Calculated properties

CeIr3B (Pm-3m) was studied in PBEsol (remark: doubtful: the average over energy may be far from the value at the Fermi level itself, and can even change the other way), where its density of states within about 0.2 eV of the Fermi level equals 1.689 states/eV per atom.
Within r2SCAN, TeS (P63/mmc) is found to have a calculated band gap of 0.0 eV.
Rb3Cs3Cd6AsP5 (P31m) (-1.5% uniaxial strain along [1-100]) was studied in PBEsol, where its energy relative to the unstrained cell equals 1.632 meV/atom and its uniaxial stress, positive in tension equals -1.126 GPa.
Within r2SCAN, C2H8ZnN2O4Te2 (P21/c) (at 8 GPa) is found to have a calculated band gap of 2.3 eV.